Compound; Case; Method; Remark; Thermochemical onset at 0 K [eV]
gas-phase dissociative ionization e⁻ + InMe2(nPr) → InMe(nPr)⁺ + CH3 + 2 e⁻; -; B2GP-PLYP-D3(BJ)//ωB97X-D3(BJ); not checked against measurements; 8.24
gas-phase dissociative electron attachment e⁻ + Si(OMe)2(OEt) → Si(OMe)(OEt)⁻ + OCH3; -; PBE0-D3(BJ)//ωB97X-D3(BJ); not checked against measurements; 2.85
gas-phase dissociative ionization e⁻ + FeCpH(CO) → FeCp(CO) + H⁺ + 2 e⁻; -; r²SCAN-D4//ωB97X-D3(BJ); not checked against measurements; 15.99
gas-phase dissociative electron attachment e⁻ + n-C3F7OCF=CF2 → n-C3F7⁻ + CF2CFO; parent molecule: perfluoro(propyl vinyl ether); B2GP-PLYP-D3(BJ)//ωB97X-D3(BJ); not checked against measurements; 0.14
gas-phase dissociative electron attachment e⁻ + BH2(OEt) → BH(OEt) + H⁻; -; ωB97M-V//ωB97X-D3(BJ); not checked against measurements; 3.71
gas-phase dissociative electron attachment e⁻ + Si(vinyl)Cl2 → Si(vinyl)Cl⁻ + Cl; -; PBE0-D3(BJ)//ωB97X-D3(BJ); not checked against measurements; 2.15
dissociative electron ionisation of an isolated Co(CO)(NO)(PH3) molecule into Co(CO)(PH3)⁺, neutral NO and 2 outgoing electrons; -; CCSD(T)//ωB97X-D3(BJ); "not checked against measurements; a large triples correction"; 8.23
the gas-phase dissociative electron attachment e⁻ + XeF → Xe + F⁻; -; B2GP-PLYP-D3(BJ)//ωB97X-D3(BJ); not checked against measurements; -3.24
dissociative electron ionisation of an isolated BHCl2 molecule into BCl2⁺, atomic hydrogen and 2 outgoing electrons; -; PBE0-D3(BJ)//ωB97X-D3(BJ); not checked against measurements; 11.71
gas-phase dissociative ionization e⁻ + PH2Ph → PHPh + H⁺ + 2 e⁻; -; r²SCAN-D4//ωB97X-D3(BJ); not checked against measurements; 16.67
formation of the SiCl(NH2)⁺/NH2⁻ ion pair in electron collisions with free SiCl(NH2)2 molecules; -; B2GP-PLYP-D3(BJ)//ωB97X-D3(BJ); not checked against measurements; 10.75
the gas-phase dissociative ionization e⁻ + InH2(OMe) → InH2 + OCH3⁺ (rearranged) + 2 e⁻; -; r²SCAN-D4//ωB97X-D3(BJ); not checked against measurements; 10.55
dissociative electron ionisation of an isolated HfF2Cl molecule into HfF2⁺, atomic chlorine and 2 outgoing electrons; -; B2GP-PLYP-D3(BJ)//ωB97X-D3(BJ); not checked against measurements; 12.78
the gas-phase dissociative electron attachment e⁻ + Al(iPr)Cl2 → AlCl2 + iPr⁻; -; PBE0-D3(BJ)//ωB97X-D3(BJ); not checked against measurements; 3.34
gas-phase dissociative ionization e⁻ + ZrCl2(OEt) → ZrCl(OEt) + Cl⁺ + 2 e⁻; -; PBE0-D3(BJ)//ωB97X-D3(BJ); "not checked against measurements; a ground state's spin is unsure"; 18.30
gas-phase dissociative electron attachment e⁻ + ZnEt2(SMe2) → ZnEt(SMe2) + C2H5⁻; -; PBE0-D3(BJ)//ωB97X-D3(BJ); not checked against measurements; 3.11
appearance of As⁺ from gas-phase AsBr under electron impact (co-products: Br + 2 e⁻); -; r²SCAN-D4//ωB97X-D3(BJ); "not checked against measurements; an atom's spin-orbit lowering may be too small"; 12.78
dissociative electron ionisation of an isolated GeF3Cl molecule into GeF3⁺, atomic chlorine and 2 outgoing electrons; -; B2GP-PLYP-D3(BJ)//ωB97X-D3(BJ); not checked against measurements; 14.05
dissociative electron attachment to gas-phase CFCl2I yielding I⁻ and CFCl2; -; PBE0-D3(BJ)//ωB97X-D3(BJ); not checked against measurements; -1.19
the gas-phase dissociative electron attachment e⁻ + MoBr(CO)2 → MoBr(CO)⁻ + CO; -; PBE0-D3(BJ)//ωB97X-D3(BJ); "not checked against measurements; a ground state's spin is unsure"; -0.08
gas-phase ion-pair formation e⁻ + BMe(OMe) → B(OMe)⁺ + CH3⁻ + e⁻; -; PBE0-D3(BJ)//ωB97X-D3(BJ); not checked against measurements; 11.51
reaction CH3CHF(g) + e⁻ → CHF(g) + CH3⁻(g); parent molecule: 1-fluoroethyl radical; CCSD(T)//ωB97X-D3(BJ); not checked against measurements; 3.64
dissociative electron ionisation of an isolated NiCl2(PH3) molecule into NiCl2⁺, neutral PH3 and 2 outgoing electrons; -; CCSD(T)//ωB97X-D3(BJ); "not checked against measurements; a ground state's spin is unsure"; 12.37
dissociative electron ionisation of an isolated ZnCl2(PH3) molecule into ZnCl2⁺, neutral PH3 and 2 outgoing electrons; -; PBE0-D3(BJ)//ωB97X-D3(BJ); not checked against measurements; 11.89